DFT results

CaThN2 in R-3m, #166 was studied in a calculation of effective masses (r2SCAN on HSE06's structure, without spin-orbit coupling), where its mean hole mass equals 2.05 mₑ, its density-of-states mass of the electrons equals 1.23 mₑ, its electron mass in the lightest direction equals 0.44 mₑ, its electron mass in the heaviest direction equals 0.52 mₑ, its electrons' distance to the next band at their edge equals 2.94 eV and its density-of-states mass of the holes equals 8.68 mₑ.
Within a calculation of effective masses (r2SCAN on HSE06's structure, without spin-orbit coupling), stannite-type Cu2ZnSiTe4 is found to have a mean hole mass of 0.455 mₑ, a density-of-states mass of the electrons of 0.384 mₑ, an electron mass in the lightest direction of 0.21 mₑ, an electron mass in the heaviest direction of 0.29 mₑ, an electrons' distance to the next band at their edge of 1.09 eV and a density-of-states mass of the holes of 1.005 mₑ.